DFT results

Crystal  Theory  Remark  Result
silicon calcium oxynitride glass (Ca/(Si+Ca) = 0.28, N/(N+O) = 0.17)  r2SCAN+rVV10  a learned potential made the glass  harmonic heat capacity (100 K) 0.268 J/(g K); harmonic heat capacity (150 K) 0.418 J/(g K); harmonic heat capacity (200 K) 0.541 J/(g K); harmonic heat capacity (250 K) 0.641 J/(g K); harmonic heat capacity (300 K) 0.723 J/(g K); harmonic heat capacity (400 K) 0.845 J/(g K)
Fe0.59Mn0.17Ta0.16Mo0.08 glass  r2SCAN  a learned potential made the glass; some cells are partly ordered  harmonic heat capacity (100 K) 0.183 J/(g K); harmonic heat capacity (150 K) 0.240 J/(g K); harmonic heat capacity (200 K) 0.268 J/(g K); harmonic heat capacity (250 K) 0.283 J/(g K); harmonic heat capacity (300 K) 0.292 J/(g K); harmonic heat capacity (400 K) 0.301 J/(g K)
amorphous Si50La21Ti19Al10 oxide  r2SCAN+rVV10  a learned potential made the glass  harmonic heat capacity (100 K) 0.221 J/(g K); harmonic heat capacity (150 K) 0.334 J/(g K); harmonic heat capacity (200 K) 0.425 J/(g K); harmonic heat capacity (250 K) 0.498 J/(g K); harmonic heat capacity (300 K) 0.557 J/(g K); harmonic heat capacity (400 K) 0.642 J/(g K)
amorphous Fe43Co32B25  r2SCAN  a learned potential made the glass  harmonic heat capacity (100 K) 0.227 J/(g K); harmonic heat capacity (150 K) 0.331 J/(g K); harmonic heat capacity (200 K) 0.396 J/(g K); harmonic heat capacity (250 K) 0.438 J/(g K); harmonic heat capacity (300 K) 0.466 J/(g K); harmonic heat capacity (400 K) 0.498 J/(g K)
Ge0.39Se0.61 glass  r2SCAN+rVV10  a learned potential made the glass  harmonic heat capacity (500 K) 0.319 J/(g K); harmonic heat capacity (600 K) 0.321 J/(g K)
Al0.66La0.22Y0.12O1.5 glass  r2SCAN+rVV10  a learned potential made the glass  harmonic heat capacity (500 K) 0.647 J/(g K); harmonic heat capacity (600 K) 0.675 J/(g K)
In0.63Ga0.29Sn0.08O1.54 glass  r2SCAN+rVV10  a learned potential made the glass  harmonic heat capacity (500 K) 0.452 J/(g K); harmonic heat capacity (600 K) 0.465 J/(g K)
Ta0.42Te0.58O2.21 glass  r2SCAN+rVV10  a learned potential made the glass  harmonic heat capacity (100 K) 0.155 J/(g K); harmonic heat capacity (150 K) 0.219 J/(g K); harmonic heat capacity (200 K) 0.267 J/(g K); harmonic heat capacity (250 K) 0.303 J/(g K); harmonic heat capacity (300 K) 0.330 J/(g K); harmonic heat capacity (400 K) 0.365 J/(g K)